Computed values

- La2Ir5Ga4 (space group Fmmm): r²SCAN elastic constant C44 52.3 GPa, elastic constant C55 64.0 GPa, elastic constant C66 52.4 GPa
- CaRuGe2 (space group P21/m): r²SCAN elastic constant C44 44.3 GPa, elastic constant C55 26.4 GPa, elastic constant C66 37.7 GPa, elastic constant C15 -5.1 GPa, elastic constant C25 6.4 GPa, elastic constant C35 -6.5 GPa
- C8H21NO4S (space group P-1): r²SCAN+rVV10 elastic constant C24 -1.3 GPa, elastic constant C25 -0.1 GPa, elastic constant C26 2.9 GPa, elastic constant C34 5.6 GPa, elastic constant C35 -0.2 GPa, elastic constant C36 -1.0 GPa
- BaCuFeF7 (space group Cc): r²SCAN+U elastic constant C44 36.8 GPa, elastic constant C55 32.4 GPa, elastic constant C66 25.0 GPa, elastic constant C15 3.0 GPa, elastic constant C25 -0.7 GPa, elastic constant C35 8.2 GPa
- CuVO3 (space group Cm): r²SCAN elastic constant C44 17.5 GPa, elastic constant C55 3.8 GPa, elastic constant C66 15.9 GPa, elastic constant C15 6.3 GPa, elastic constant C25 -5.0 GPa, elastic constant C35 0.9 GPa
- ZnBeSe2 (space group Pmn2_1): r²SCAN elastic constant C44 53.8 GPa, elastic constant C55 52.1 GPa, elastic constant C66 27.2 GPa
- Ag5VS4F2 (space group Amm2): r²SCAN elastic constant C44 15.2 GPa, elastic constant C55 2.3 GPa, elastic constant C66 2.4 GPa
- La8Ge5Si (space group I-4): r²SCAN elastic constant C11 102 GPa, elastic constant C12 26.2 GPa, elastic constant C13 26.8 GPa, elastic constant C33 101 GPa, elastic constant C44 26.4 GPa, elastic constant C66 26.1 GPa
- La3FeInS7 (space group P6_3): r²SCAN elastic constant C11 93.4 GPa, elastic constant C12 38.5 GPa, elastic constant C13 41.7 GPa, elastic constant C33 70.9 GPa, elastic constant C44 27.4 GPa
- Ba2Rh2Sn (space group C2/c): r²SCAN elastic constant C11 89.3 GPa, elastic constant C12 41.6 GPa, elastic constant C13 49.0 GPa, elastic constant C22 72.9 GPa, elastic constant C23 44.2 GPa, elastic constant C33 91.9 GPa
- ordered WTe1.5Se0.5 (space group Pm): r²SCAN+rVV10 elastic constant C46 -5.1 GPa
- ordered Hf0.5Ti2.5N2 (space group C2/m): r²SCAN elastic constant C11 420 GPa, elastic constant C12 109 GPa, elastic constant C13 135 GPa, elastic constant C22 429 GPa, elastic constant C23 116 GPa, elastic constant C33 375 GPa
- CuFe2V3O12 (space group P-1): r²SCAN+U elastic constant C24 9.3 GPa, elastic constant C25 2.2 GPa, elastic constant C26 -4.8 GPa, elastic constant C34 4.9 GPa, elastic constant C35 3.8 GPa, elastic constant C36 -4.0 GPa
- SrMg2GaGe (space group I4mm): r²SCAN elastic constant C11 93.4 GPa, elastic constant C12 26.4 GPa, elastic constant C13 24.3 GPa, elastic constant C33 103 GPa, elastic constant C44 47.5 GPa, elastic constant C66 36.0 GPa
- Ba2SnSe2S2 (space group P2_1/m): r²SCAN+rVV10 elastic constant C44 16.6 GPa, elastic constant C55 23.1 GPa, elastic constant C66 9.8 GPa, elastic constant C15 -11.7 GPa, elastic constant C25 0.8 GPa, elastic constant C35 7.7 GPa
- CsSnSe3 (space group P-1): r²SCAN+rVV10 elastic constant C24 4.5 GPa, elastic constant C25 -1.0 GPa, elastic constant C26 -2.2 GPa, elastic constant C34 -3.1 GPa, elastic constant C35 3.2 GPa, elastic constant C36 1.1 GPa